Within r2SCAN+rVV10, VAgP2Se6 (P1, triclinic) is found to have a theoretical density of 4.91 g/cm^3, an energy relative to competing phases of -24 meV atom⁻¹ and a cohesive energy of 3.51 eV/atom. TlPO3 (P21/c) was studied in r²SCAN, where its theoretical density equals 5.74 g/cm^3 and its cohesive energy equals 4.78 eV/atom. Within PBEsol, Hf2Ta2N3 (I4/mmm) is found to have a theoretical density of 14.78 g/cm^3, an energy relative to competing phases of 110 meV atom⁻¹ and an electronic density of states at the Fermi level N(E_F) of 0.44 per eV per atom. Within r2SCAN+rVV10, ZnCdSe2 (I-42d, tetragonal) is found to have a theoretical density of 5.53 g/cm^3, an energy relative to competing phases of 4 meV atom⁻¹ and a cohesive energy of 2.88 eV/atom. Ti5Si3 (I4/mcm) was studied in r²SCAN, where its theoretical density equals 4.43 g/cm^3, its cohesive energy equals 5.45 eV/atom and its electronic density of states at the Fermi level N(E_F) equals 0.581 per eV per atom. When Ti5Si3 (P63/mcm) is measured, the density is 4.3 g/cm³. Within r²SCAN, Cu5Te4 (P-3m1, trigonal) is found to have a theoretical density of 6.85 g/cm^3, an energy relative to competing phases of 31 meV atom⁻¹, a cohesive energy of 3.23 eV/atom and an electronic density of states at the Fermi level N(E_F) of 0.35 per eV per atom. Sn7SiO4 (P-4, tetragonal) was studied in r²SCAN, where its theoretical density equals 4.79 g/cm^3, its energy relative to competing phases equals 186 meV atom⁻¹, its cohesive energy equals 4.27 eV/atom and its electronic density of states at the Fermi level N(E_F) equals 0.01 per eV per atom. double perovskite CrFeBi2O6 was studied in r²SCAN, where its theoretical density equals 8.47 g/cm^3 and its cohesive energy equals 4.61 eV/atom. Within r²SCAN, Ta3CuO8 (P-1, triclinic) is found to have a theoretical density of 7.47 g/cm^3, an energy relative to competing phases of 18 meV atom⁻¹ and a cohesive energy of 6.96 eV/atom. Ga3Rh3Ge4 (Im-3m, cubic) was studied in r²SCAN, where its theoretical density equals 8.21 g/cm^3, its energy relative to competing phases equals -6 meV atom⁻¹, its cohesive energy equals 4.47 eV/atom and its electronic density of states at the Fermi level N(E_F) equals 0.24 per eV per atom. In5As3Se3 (Pmm2, orthorhombic) was studied in r2SCAN+rVV10, where its theoretical density equals 5.39 g/cm^3, its energy relative to competing phases equals 15 meV atom⁻¹ and its cohesive energy equals 3.26 eV/atom. Within r²SCAN, AcCd2Ga2 (I4/mmm) is found to have a theoretical density of 8.32 g/cm^3, an energy relative to competing phases of -27 meV atom⁻¹, a cohesive energy of 2.78 eV/atom and an electronic density of states at the Fermi level N(E_F) of 0.26 per eV per atom. Within r²SCAN, HfMnFe2Co4 (I4/mmm) is found to have a theoretical density of 9.56 g/cm^3, an energy relative to competing phases of 33 meV atom⁻¹, a cohesive energy of 4.98 eV/atom and an electronic density of states at the Fermi level N(E_F) of 0.35 per eV per atom. Within r2SCAN+rVV10, GaGeSiP (Cc) is found to have a theoretical density of 4.08 g/cm^3 and a cohesive energy of 4.06 eV/atom. Within r²SCAN, BeO (F-43m) is found to have a theoretical density of 3.02 g/cm^3, an energy relative to competing phases of 7 meV atom⁻¹ and a cohesive energy of 6.27 eV/atom. Measurements on BeO (P63mc) find a density of 3000 kg/m³, or 3 g/cm³ (300 K) and a cohesive energy of 282.8 kcal/mol. MgLiAs (F-43m, cubic) was studied in r²SCAN, where its theoretical density equals 3.00 g/cm^3, its energy relative to competing phases equals 325 meV atom⁻¹ and its cohesive energy equals 2.62 eV/atom. Within r²SCAN, Al3Cu (Cmcm, orthorhombic) is found to have a theoretical density of 3.79 g/cm^3, an energy relative to competing phases of 65 meV atom⁻¹, a cohesive energy of 3.77 eV/atom and an electronic density of states at the Fermi level N(E_F) of 0.32 per eV per atom. Sb2Te (P-3m1) was studied in r2SCAN+D4, where its theoretical density equals 6.82 g/cm^3, its energy relative to competing phases equals 94 meV atom⁻¹ and its electronic density of states at the Fermi level N(E_F) equals 0.50 per eV per atom. Within r²SCAN, In2Mg2Pb2NaKSe8 (C2/m, monoclinic) is found to have a theoretical density of 5.74 g/cm^3 and a cohesive energy of 3.24 eV/atom. AlSi8C8N (P3m1, trigonal) was studied in r2SCAN+rVV10, where its theoretical density equals 3.23 g/cm^3 and its cohesive energy equals 6.50 eV/atom. NO3MoF5 (Cm, monoclinic) was studied in r2SCAN+rVV10, where its theoretical density equals 3.32 g/cm^3, its energy relative to competing phases equals -9 meV atom⁻¹ and its cohesive energy equals 4.20 eV/atom. Cd2AgNaB2S6 (P1, triclinic) was studied in r2SCAN+rVV10, where its theoretical density equals 3.99 g/cm^3 and its cohesive energy equals 3.81 eV/atom. monoclinic NbAlO4 (C2/m, monoclinic) was studied in r²SCAN, where its theoretical density equals 4.33 g/cm^3, its energy relative to competing phases equals -27 meV atom⁻¹ and its cohesive energy equals 6.66 eV/atom. Within PBEsol, Ti3Se (I-4, tetragonal) is found to have a theoretical density of 5.86 g/cm^3, an energy relative to competing phases of -16 meV atom⁻¹ and an electronic density of states at the Fermi level N(E_F) of 0.86 per eV per atom.